Q: What does GGA-PBEsol give for the band of the O-H stretch of weakly hydrogen-bonded OH bonded to Si (the lower in wavenumber of 2 such; one mode per cell) at the reacting site before the step O-H* + BCl3 → O-BCl2* + HCl on hydroxylated α-cristobalite SiO2(101) (single silanols, 4.9 OH/nm²) (supercell cross-section 1.6 nm²) (remark: such values missed their lab check in r2SCAN+rVV10)?
A: The ω_harm is 3493 cm^-1.

Task: estimate the HSE result for V_Si near the interface of SiO2 on the 4H polytype of SiC, (1-100) face (2.8 Å inside the 4H-SiC as measured from interface 1, site with 4 bonds to C) (remark: one site in one model; the defect moves or rebonds away from this site; this method missed its lab check).
Answer: position of the +2/+1 charge transition level relative to the valence-band maximum of 4H-SiC 1.15 eV, ε(+2/+1) relative to the conduction band minimum of 4H-SiC, measured downward 1.98 eV, thermodynamic transition level ε(+2/+1) relative to the valence band maximum of amorphous SiO2 3.31 eV, depth of the (+2/+1) defect level below the conduction band edge of amorphous SiO2 4.17 eV, position of the +1/-1 charge transition level relative to the valence-band maximum of 4H-SiC 2.00 eV and ε(+1/-1) relative to the conduction band minimum of 4H-SiC, measured downward 1.14 eV

Task: estimate the r²SCAN result for an O atom (bonded to 1 In and 3 Zn; 3.28 Å from the defect) at an O vacancy (charge +2; the missing O was bonded to 3 Zn; nearest metals Zn at 2.1 Å, Zn at 2.2 Å, Zn at 2.8 Å, Zn at 2.8 Å and Zn at 3.2 Å) in amorphous In-Zn-O with In:Zn = 1:2 (remark: not checked against measurements; a learned potential made the glass; without the cell's charged background, about 0.2 eV higher per unit of positive charge; with the core hole its sign may differ).
Answer: O 1s binding energy shift in the initial-state approximation, relative to the O mean in the pristine film 0.28 eV and initial-state ΔBE(O 1s) vs. the same atom without the defect 0.10 eV

Q: What does RPBE on rescaled PBEsol geometries give for the (5 5 -1)-oriented surface of cubic Ir (iridium) (space group #225) (miscut from (110), without reconstruction) (remark: not checked against measurements)?
A: The surface formation energy is 2.5 J/m².

Q: What does r²SCAN give for Ca-Nb co-doped wurtzite GaN with 33.3% Ca and 16.7% Nb on the cation sites (unstressed, one Ga24Ca16Nb8N48 SQS, uniform polarity inversion across the flat-layer hexagonal state) (remark: not checked against measurements)?
A: The barrier height for polarization switching is 128.2 meV per formula unit, the energy of the switched state relative to the initial state, with the dopant sites unchanged is -12.2 meV per formula unit and the Ps = ΔP/2 along the c axis is 107.8 μC/cm².

Q: What does r²SCAN+rVV10 give for the reaction O-H* + (O)2Zr(NMe2)2* → (O)3Zr(NMe2)* + HNMe2 (later ligand exchange; following O-H* + Zr(NMe2)4 → O-Zr(NMe2)3* + HNMe2 and then O-H* + O-Zr(NMe2)3* → (O)2Zr(NMe2)2* + HNMe2; the grafted Zr is bonded to three O of the surface) on hydroxylated m-HfO2(001) (7.6 bridging OH nm⁻²) (slab area 1.06 nm² per cell) (remark: may be largely strain)?
A: The energy of the slab's highest occupied state with respect to vacuum after reaction and desorption of any gaseous byproduct is -5.22 eV, the E_LUMO − E_vac of the slab after reaction, with any gaseous byproduct removed is -2.29 eV and the change in outward dipole moment per cell from the pre-reaction to the post-reaction surface (any gaseous product removed) is -0.41 e Å.

Task: estimate the optB88-vdW on rev-vdW-DF2 geometries result for an ordered monolayer of the phosphonic acid C18H39O3P (R-PO(OH)2 → RPO3H* + ½ H2, R = octadecyl) on bare θ-TaN(0001), ending in Ta (3.36 molecules per nm², 1 per cell) (remark: not checked against measurements; noisy by about 0.05 eV).
Answer: work function of the bare surface 5.26 eV

Task: estimate the rev-vdW-DF2 result for MoO2Cl2 adsorbed on Mo(110) precovered with 14.3 Al per nm² (1.12 nm² cell) (remark: it may split as it lands).
Answer: d(Mo_ads–Al_surf), shortest 2.49 angstrom, d(Cl_ads–Al_surf), shortest 2.40 angstrom, d(O_ads–Al_surf), shortest 1.81 angstrom, r_max(Mo–Cl), adsorbate-internal bonds 2.53 angstrom and r_max(Mo–O), adsorbate-internal bonds 2.08 angstrom